Computed values

When interstitial C near the interface of nitrided SiO2 on the polar faces of 4H-SiC (2.2 Å into the amorphous SiO2 from interface 2, the C face, (000-1), of 4H-SiC against nitrided SiO2, bonded to 1 O + 1 Si at charge +2, bonded to 1 O + 2 Si at charge -2) is calculated with HSE06 hybrid DFT (remark: one site in one model; includes a wider rearrangement of the stack; its rebonding leaves an atom further out short of a bond; the defect moves or rebonds away from this site; not converged with the cell's size; this method missed its lab check), the effective electron correlation energy, U_eff, of the defect in charge state 0 is 2.91 eV and the effective electron correlation energy, U_eff, of the defect in charge state -1 is -0.18 eV.